Computed values

Calculations on the conversion of surface-bound O3 to surface-bound O2 and one O adatom on Ir(111) with acac preadsorbed at an areal density of 1.9 nm⁻² (1.61 nm² cell, acac: acetylacetonate) with optB88-vdW//rev-vdW-DF2 (remark: the same calculation in rev-vdW-DF2 missed its lab check on clean surfaces' barriers; an adsorbed state may be short-lived; no saddle was found on the path) yield an energy of the proposed path's top above the separately adsorbed products of 2.31 eV.